Formula; Symmetry; Case; Functional; Result
Hf8O13; R-3; +1.6% biaxial strain in the (10-10) plane, other dimensions held; GGA-PBEsol; theoretical direct band gap 0.980 eV
ScGeBiTe4; -; two-dimensional (2D) nanosheet; r²SCAN; hole effective mass mh* harmonically averaged over directions 0.422 m_0